Crystal, Symmetry, Case, Theory, Remark, Result
Ga2Se2S, "Cm, No. 8", -, HSE06+D3(BJ), -, volume per atom 21.3 Å³ per atom
orthorhombic LaLuO3, -, under biaxial strain of +2% in the (001) plane, DFT (r2SCAN), without LO-TO splitting, maximum zone-center phonon frequency (no LO-TO splitting) 614 cm⁻¹